| crystal | case | theory | remark | isotropic component of the ¹⁷⁷Hf hyperfine tensor [MHz] | axial part (A∥ − A_iso)/2 of the ¹⁷⁷Hf hyperfine tensor [MHz] |
|---|---|---|---|---|---|
| baddeleyite-type hafnia | silicon-nitrogen pair (SiHf–NO), charge 0, spin 1/2, on the O site with 4 Hf at a mean 2.20 Å, about C1 symmetry, nucleus: Hf with 6 O at 2.01 to 2.30 Å and 1 N at 2.38 Å, 2.38 Å from the atom with the most spin | hybrid DFT (HSE06) | this charge is never the stable one; the isotropic part lacks core polarization | -3.90 | 1.02 |